- orthorhombic PbSn2Te3 (Cmc2_1, orthorhombic), temperature: 600, bands: hse06, carriers: holes, doping: 19: AMSET without the carriers' screening of phonons (r²SCAN's bands fitted to HSE06's, with spin-orbit coupling) share of polar phonons in the pure crystal's scattering of holes at 600 K 83 %, rate at which polar phonons scatter holes in the pure crystal at 600 K 82.8 per ps, conductivity with 10¹⁹ holes per cm³ at 600 K by AMSET 120 S/cm, Seebeck coefficient with 10¹⁹ holes per cm³ at 600 K by AMSET 315 μV/K
- monoclinic Mg2Ni3O8 (C2/m, monoclinic): AMSET without the carriers' screening of phonons (r²SCAN's bands fitted to HSE06's, with spin-orbit coupling) share of polar phonons in the pure crystal's scattering of holes at 600 K 98 %, ratio of the best axis's peak power factor with holes at 600 K by AMSET to the worst axis's at that doping 1.5, peak power factor with holes at 600 K by AMSET along the best axis 4.2 μW/(cm K²), conductivity with 10¹⁹ holes per cm³ at 600 K by AMSET 1 S/cm, mobility with 10¹⁹ holes per cm³ at 600 K by AMSET 1 cm²/(V s)
- monoclinic Zn2Si2SbAs3 (C2, monoclinic): AMSET without the carriers' screening of phonons (r²SCAN's bands fitted to HSE06's, with spin-orbit coupling) share of polar phonons in the pure crystal's scattering of holes at 600 K 88 %, ratio of the best axis's peak power factor with holes at 600 K by AMSET to the worst axis's at that doping 1.2, conductivity with 10¹⁹ holes per cm³ at 600 K by AMSET 156 S/cm, mobility with 10¹⁹ holes per cm³ at 600 K by AMSET 98 cm²/(V s)
- monoclinic Cu2ZnSiTe3S (Cm, monoclinic): AMSET without the carriers' screening of phonons (r²SCAN's bands fitted to HSE06's, with spin-orbit coupling) share of polar phonons in the pure crystal's scattering of holes at 600 K 93 %, ratio of the best axis's peak power factor with holes at 600 K by AMSET to the worst axis's at that doping 1.9, peak power factor with holes at 600 K by AMSET along the best axis 31.4 μW/(cm K²), conductivity with 10¹⁹ holes per cm³ at 600 K by AMSET 80 S/cm, mobility with 10¹⁹ holes per cm³ at 600 K by AMSET 50 cm²/(V s)
- triclinic Y2Sc2Te3Se2S2 (P-1, triclinic), temperature: 600, bands: hse06, carriers: holes, doping: 19: AMSET without the carriers' screening of phonons (r²SCAN's bands fitted to HSE06's, with spin-orbit coupling) share of polar phonons in the pure crystal's scattering of holes at 600 K 65 %, rate at which polar phonons scatter holes in the pure crystal at 600 K 81.0 per ps, conductivity with 10¹⁹ holes per cm³ at 600 K by AMSET 180 S/cm, Seebeck coefficient with 10¹⁹ holes per cm³ at 600 K by AMSET 348 μV/K
- monoclinic CuAu3Ga2Al2Te8 (P2, monoclinic): AMSET without the carriers' screening of phonons (r²SCAN's bands fitted to HSE06's, with spin-orbit coupling) share of polar phonons in the pure crystal's scattering of holes at 600 K 89 %, ratio of the best axis's peak power factor with holes at 600 K by AMSET to the worst axis's at that doping 6.4, peak power factor with holes at 600 K by AMSET along the best axis 30.6 μW/(cm K²), conductivity with 10¹⁹ holes per cm³ at 600 K by AMSET 16 S/cm, mobility with 10¹⁹ holes per cm³ at 600 K by AMSET 10 cm²/(V s)
- orthorhombic CdZnSb2 (Pca2_1, orthorhombic): AMSET without the carriers' screening of phonons (r²SCAN's bands fitted to HSE06's, with spin-orbit coupling) share of polar phonons in the pure crystal's scattering of holes at 600 K 95 %, ratio of the best axis's peak power factor with holes at 600 K by AMSET to the worst axis's at that doping 2.2, peak power factor with holes at 600 K by AMSET along the best axis 46.7 μW/(cm K²), conductivity with 10¹⁹ holes per cm³ at 600 K by AMSET 210 S/cm, mobility with 10¹⁹ holes per cm³ at 600 K by AMSET 131 cm²/(V s)
- alpha-SnS (Pnma), temperature: 600, bands: hse06, carriers: holes, doping: 19: AMSET without the carriers' screening of phonons (r²SCAN's bands fitted to HSE06's, with spin-orbit coupling) share of polar phonons in the pure crystal's scattering of holes at 600 K 87 %, rate at which polar phonons scatter holes in the pure crystal at 600 K 130.4 per ps, Seebeck coefficient with 10¹⁹ holes per cm³ at 600 K by AMSET 392 μV/K